DFT results

wz-ZnO:Na,Y with 8.33% Na and 8.33% Y as percentages of all cation sites (stress-free, one quasi-random Zn40Na4Y4O48 cell) was studied in r²SCAN+rVV10, where its density equals 5.374 g/cm³, its effective polar phonon frequency (perpendicular to c) equals 372 cm-1 and its effective polar phonon frequency (along c) equals 317 cm-1. Within rev-vdW-DF2, solid Al(C5H6ClO2)3 (C5H6ClO2 has SMILES CC(=O)C(Cl)=C(C)[O-]) (molecular crystal, space group C2/c, 2 formula units per primitive cell) is found to have a density of 1.565 g/cm³ and a lattice constant along the unique axis of 9.830 Å. tetragonal (P42/nmc) ZrO2 with Al on 6.25% of the cation sites and compensating vacancies on 1.56% of the O sites (clamped to the polar phase's (001) plane at +1% biaxial strain, in its own lowest orientation, one quasi-random Zr30Al2O63 cell) was studied in r²SCAN+rVV10 (remark: the tetragonal cell is distorted, and is tetragonal only on average), where its density equals 5.785 g/cm³ and its effective polar phonon frequency equals 263 cm-1. crystalline Sc(acac)3 (molecular crystal, space group Pbca, 8 formula units per primitive cell, hypothetical packing copied from the V analogue) was studied in rev-vdW-DF2, where its density equals 1.361 g/cm³, its shortest lattice constant equals 13.412 Å, its middle lattice constant equals 15.136 Å, its longest lattice constant equals 16.456 Å and its lowest optical phonon wavenumber at Γ equals 20 cm-1. Within r²SCAN+rVV10, monoclinic (P21/c) ZrO2 with Y on 12.5% of the cation sites, Ce on 6.25% of the cation sites and compensating vacancies on 3.12% of the O sites (stress-free, one quasi-random Zr26Y4Ce2O62 cell) is found to have a density of 5.721 g/cm³ and an effective polar phonon frequency of 327 cm-1. Within DFT (PBEsol), randomly placed Al atoms on Ru sites in RuAl (space group Pm-3m) (2.8 per 100 lattice sites, or 6% of the Ru sites) is found to have a density of 7.73 g/cm³ and a volume change from the perfect crystal with as many sites (uncertain by 0.5 points or more) of 0.9 %. Within r²SCAN+rVV10, polar o-ZrO2 with 6.25% of the cations replaced by Si ((001) film at -3% biaxial strain, one quasi-random Zr30Si2O64 cell) is found to have a density of 6.085 g/cm³ and an effective polar phonon frequency of 325 cm-1. Within r²SCAN+rVV10, polar orthorhombic (Pca21) ZrO2 with Sr on 6.25% of the cation sites and compensating vacancies on 3.12% of the O sites ((111) film at -2% biaxial strain, one quasi-random Zr30Sr2O62 cell) is found to have a density of 5.990 g/cm³ and an effective polar phonon frequency of 287 cm-1. Within r²SCAN+rVV10, wurtzite Al0.75Sc0.25N alloyed with La at 16.7% of the cation sites ((0001) film at -1% biaxial strain, one quasi-random Al28Sc12La8N48 cell) is found to have a density of 4.215 g/cm³, an effective polar phonon frequency (perpendicular to c) of 489 cm-1 and an effective polar phonon frequency (along c) of 428 cm-1. tetragonal (P42/nmc) ZrO2 with La on 6.25% of the cation sites and H on 3.12% of the anion sites (stress-free, one quasi-random Zr30La2O62H2 cell) was studied in r²SCAN+rVV10, where its density equals 6.077 g/cm³ and its effective polar phonon frequency equals 207 cm-1. tetragonal (P42/nmc) ZrO2:Sb with Sb at a cation-site fraction of 18.8% and compensating V_O at an O-site fraction of 4.69% (stress-free, one quasi-random Zr26Sb6O61 cell) was studied in r²SCAN+rVV10 (remark: the tetragonal cell is distorted, and is tetragonal only on average), where its density equals 6.107 g/cm³ and its effective polar phonon frequency equals 254 cm-1. Within r²SCAN+rVV10, wz-AlN:Ca,V with 4.17% Ca and 2.08% V as percentages of all cation sites (stress-free, one quasi-random Al45Ca2VN48 cell) is found to have a density of 3.282 g/cm³, an effective polar phonon frequency (perpendicular to c) of 648 cm-1 and an effective polar phonon frequency (along c) of 590 cm-1. Cu20Al80 (amorphous) (melt-quenched) was studied in DFT (PBEsol) (remark: a learned potential made the glass), where its density equals 3.63 g/cm³. Within rev-vdW-DF2, solid-state Si2Br6 (molecular crystal, space group C2/m, 1 formula unit per primitive cell) is found to have a density of 3.319 g/cm³, a lattice constant along the unique axis of 11.425 Å and a lowest optical phonon wavenumber at Γ of 21 cm-1. Within DFT (PBEsol), random substitution of hafnium by aluminum in HfN (space group Fm-3m) (5.8 per 100 lattice sites, or 12% of the Hf sites) is found to have a density of 13.2 g/cm³ and a volume change from the perfect crystal with as many sites (uncertain by 0.5 points or more) of -2.4 %. Within r²SCAN+rVV10, polar orthorhombic (Pca21) Hf0.5Zr0.5O2 with Ga on 6.25% of the cation sites and compensating vacancies on 1.56% of the O sites ((001) film at +1% biaxial strain, one quasi-random Hf15Zr15Ga2O63 cell) is found to have a density of 7.968 g/cm³ and an effective polar phonon frequency of 283 cm-1. Er-doped polar orthorhombic Hf0.5Zr0.5O2 (Pca2₁) with Er on 6.25% of cation sites and charge-compensating vacancies on 1.56% of O sites ((111) film at -2% biaxial strain, one quasi-random Hf15Zr15Er2O63 cell) was studied in r²SCAN+rVV10, where its density equals 8.444 g/cm³ and its effective polar phonon frequency equals 315 cm-1. wz-GaN:Zn,Hf with 8.33% Zn and 8.33% Hf as percentages of all cation sites ((0001) film at 0% biaxial strain, one quasi-random Ga40Zn4Hf4N48 cell) was studied in r²SCAN+rVV10, where its density equals 6.586 g/cm³, its effective polar phonon frequency (perpendicular to c) equals 538 cm-1 and its effective polar phonon frequency (along c) equals 474 cm-1. Random substitution of aluminum by zirconium in ZrAl3 (space group Pm-3m) (5.8 per 100 lattice sites, or 8% of the Al sites) was studied in DFT (PBEsol), where its density equals 4.44 g/cm³ and its volume change from the perfect crystal with as many sites (uncertain by 0.5 points or more) equals 3.4 %. Within rev-vdW-DF2, solid Ir(C11H18P)(CO) (C11H18P has SMILES CCP(CC)CCc1cc[cH-]c1) (molecular crystal, space group Pna21, 4 formula units per primitive cell, hypothetical packing copied from the Rh analogue) is found to have a density of 2.156 g/cm³, a shortest lattice constant of 9.899 Å, a middle lattice constant of 10.943 Å and a longest lattice constant of 11.417 Å. solid Sc(C5Me5)(C4H14NSi2)2 (C4H14NSi2 has SMILES C[SiH](C)[N-][SiH](C)C) (molecular crystal, space group P-1, 2 formula units per primitive cell, an ordered model of a disordered crystal) was studied in rev-vdW-DF2, where its density equals 1.132 g/cm³. Within DFT (PBEsol), randomly placed Ge atoms on Si sites in WSi2 (space group I4/mmm) (5.8 per 100 lattice sites, or 9% of the Si sites) is found to have a density of 10.2 g/cm³ and a volume change from the perfect crystal with as many sites (uncertain by 0.5 points or more) of 1.0 %. m-phase HfO2 (P21/c) containing yttrium at 3.12% and tantalum at 3.12% of all cations (stress-free, one quasi-random Hf30YTaO64 cell) was studied in r²SCAN+rVV10, where its density equals 10.050 g/cm³ and its effective polar phonon frequency equals 344 cm-1. Within r²SCAN+rVV10, HfO2 with the monoclinic P21/c structure, Ba acceptors on 3.12% of the cation sublattice, O-site vacancies (1.56%) providing charge compensation (clamped to the polar phase's (111) plane at -1% biaxial strain, in its own lowest orientation, one quasi-random Hf31BaO63 cell) is found to have a density of 9.945 g/cm³ and an effective polar phonon frequency of 296 cm-1. Anti-site disordering in TiSi2 (space group Fddd) (long-range order parameter 0.89, where 1 is ordered and 0 random) was studied in DFT (PBEsol), where its density equals 4.12 g/cm³ and its volume change from the perfect crystal with as many sites (uncertain by 0.5 points or more) equals 1.3 %. Within DFT (PBEsol), Cu20Si80 (amorphous) (melt-quenched) (remark: not fully relaxed; a learned potential made the glass) is found to have a density of 3.36 g/cm³. solid Ir(C5H6ClO2)3 (C5H6ClO2 has SMILES CC(=O)C(Cl)=C(C)[O-]) (molecular crystal, space group C2/c, 2 formula units per primitive cell, hypothetical packing copied from the Fe analogue) was studied in rev-vdW-DF2, where its density equals 2.157 g/cm³ and its lattice constant along the unique axis equals 9.340 Å. Within r²SCAN+rVV10, monoclinic (P21/c) HfO2 with In on 6.25% of the cation sites and compensating vacancies on 1.56% of the O sites (clamped to the polar phase's (001) plane at 0% biaxial strain, in its own lowest orientation, one quasi-random Hf30In2O63 cell) is found to have a density of 10.004 g/cm³ and an effective polar phonon frequency of 345 cm-1. Random substitution of copper by aluminum in AlCu (space group C2/m) (12.0 per 100 lattice sites, or 24% of the Cu sites) was studied in DFT (PBEsol), where its density equals 4.67 g/cm³ and its volume change from the perfect crystal with as many sites (uncertain by 0.5 points or more) equals 6.7 %. Within rev-vdW-DF2, solid Mo(C5H8N2)2(C5H7N2)2(NtBu)2 (C5H8N2 has SMILES Cc1cc(C)[nH]n1, C5H7N2 has SMILES Cc1cc(C)[n-]n1) (molecular crystal, space group Pc, 2 formula units per primitive cell) is found to have a density of 1.326 g/cm³ and a lattice constant along the unique axis of 9.636 Å. Within r²SCAN+rVV10, wz-ZnO:Li,Sc with 4.17% Li and 4.17% Sc as percentages of all cation sites (stress-free, one quasi-random Zn44Li2Sc2O48 cell) is found to have a density of 5.527 g/cm³, an effective polar phonon frequency (perpendicular to c) of 407 cm-1 and an effective polar phonon frequency (along c) of 377 cm-1. Within DFT (PBEsol), randomly placed Al vacancies in LiAl (space group Fd-3m) (6.2 per 100 lattice sites, or 12% of the Al sites) (remark: many defects may have changed form on relaxing) is found to have a density of 1.63 g/cm³ and a volume change from the perfect crystal with as many sites (uncertain by 0.5 points or more) of -2.3 %.